First-principles data

compound, symmetry, case, method, result
orthorhombic Ti3Mo3B4(013), Amm2, -, DFT (r2SCAN), E_surf 3.33 J/m^2
orthorhombic SrMg2O3, Immm, -, hybrid DFT (HSE06), magnetic moment per atom 0.00 μB per atom
orthorhombic Mg4Te3Se, Pmm2, temperature: 300, Boltzmann equation in the hybrid HSE06, "direction-averaged lattice thermal conductivity κ_lat at 300 K from the HSE06 phonon BTE 10.85 W m⁻¹ K⁻¹; κL along the lowest-κ direction at 300 K (HSE06, BTE) 10.19 W m⁻¹ K⁻¹; κL anisotropy (max/min) at 300 K from the HSE06 phonon BTE 1.17; average phonon linewidth as a percentage of frequency at 300 K from a BTE calculation at the HSE06 level 0.79 %; relative coherence contribution to the lattice thermal conductivity at 300 K (BTE, HSE06) 0.63 %"
orthorhombic LaNiIn4(130), Cmcm, without spin polarization, DFT (r2SCAN), E_surf 0.90 J/m^2
tetragonal TbNi2Si2(001), I4/mmm, without spin polarization, DFT (r2SCAN), E_surf 1.89 J/m^2
triclinic lanthanum stannate (La2Sn2O7), P-1, -, DFT (r2SCAN), magnetic moment per atom 0.00 μB per atom
hexagonal ZrNiGa(20-21), P-62m, without spin polarization, DFT (r2SCAN), E_surf 2.03 J/m^2
tetragonal Fe3Pd8, I4/mmm, -, DFT (r2SCAN), volume per atom 14.3 Å3/atom
tetragonal CaMg4Ag2, I4/mmm, -, "r²SCAN, with independent particles", 193 nm k value of the film 1.41; optical constant n of the film at a wavelength of 193 nm 0.57; thickness giving an optical density (OD) of 3 at a wavelength of 193 nm 83 nm
Ti2In2N, R-3m, -, DFT (r2SCAN), shear elastic modulus 57 GPa; Young's modulus E 145 GPa
K2NiF4-type distrontium ruthenate, -, "double counting: following, bands: r2scan, kelvin: 600", r²SCAN+DMFT at 600 K, relative change in resistivity for a tenfold reduction in the assumed scattering rate 37 %; paramagnetic DMFT electronic thermal conductivity at 600 K 6.1 W m⁻¹ K⁻¹
orthorhombic PrZnSn, Pnma, -, "Meep, on r²SCAN", contrast of the reticle's dense line/space pattern 92.1 %; two-pitch best-focus delta of the mask 14.4 nm